DFT results

Calculations on orthorhombic iron vanadate (FeVO4) (Cmcm, #63) with r2SCAN+U yield a ΔEf of -2.1 eV per atom. Measurements on FeVO4 (P-1) find a formation enthalpy of -277.72 kcal/mol, or -2.0072 eV/atom (298 K).
Calculations on SrRhAl3Si3 (Pmm2) with DFT-r2SCAN yield a mean atomic volume of 18 Å3/atom.
With DFT-r2SCAN, we obtain for Sr2ScGaO5 (Ima2) a calculated density of 4.82 g/cm³, a formation energy with respect to competing phases of -29 meV atom⁻¹ and a cohesive energy of 5.82 eV per atom.
With DFT-r2SCAN, we obtain for Ga (Cmce) a calculated density of 6.03 g/cm³, a formation energy with respect to competing phases of 0 meV atom⁻¹, a cohesive energy of 2.84 eV per atom and a DOS at EF of 0.16 per eV per atom. Experiment gives it a density of 5.9 g/cm³ (α) and a cohesive energy of 2.82 eV per atom (sublimation energy).